Compound & Symmetry & Functional & Remark & E_form [eV atom⁻¹] \\
\hline
Ag7Cu & P4/mmm & PET-OMAD-S (machine-learned potential) & - & 0.0 \\
orthorhombic Ga3BP4 & Pmm2 & PET-OMAD-S (machine-learned potential) & - & -0.3 \\
tetragonal intermetallic MgAgCu2 & I-4m2 & DFT (PBEsol) & - & 0.0 \\
monoclinic ZnCd4Se2S3 & C2 & hybrid DFT (HSE06) & - & -0.8 \\
PtPd2Te6 & R-3 & r²SCAN+SOC & doubtful: it includes the strain energy of another functional's geometry & -0.4 \\
MgCdHf2Bi2 & Cmcm & PET-OMat-S (machine-learned potential) & - & -0.1 \\
monoclinic MnGeCl4 & C2/m & rVV10 & - & -1.1 \\
Mo5S3Se7 & Cm & rVV10 & - & -0.7 \\
monoclinic Pd2GeO6 & C2/m & SevenNet-0+D3(BJ) (machine-learned potential) & - & -0.7 \\
orthorhombic intermetallic La4PtPd3 & Pmm2 & r²SCAN+rVV10 & - & -0.9 \\
tetragonal intermetallic Y8Ni4AlGa3 & I4/mmm & BEEF-vdW & doubtful: it includes the strain energy of another functional's geometry & -0.5 \\
orthorhombic zirconium titanium nitride ZrTiN & Pmmn & PET-OMAD-S (machine-learned potential) & - & -1.4 \\
rhombohedral Hf4Te3SeH4I4 & R3m & vdW-DF & doubtful: it includes the strain energy of another functional's geometry & -0.9 \\
rhombohedral intermetallic Ta5W3 & R32 & PET-MAD-S 1.6 (machine-learned potential) & - & 0.0 \\
tetragonal iron aluminum boride Fe2AlB2 & P4/mbm & hybrid DFT (HSE06) & doubtful: it includes the strain energy of another functional's geometry & -0.1 \\
orthorhombic strontium lanthanum palladium arsenide SrLaPd2As2 & Imm2 & DFT (r2SCAN) & - & -1.3 \\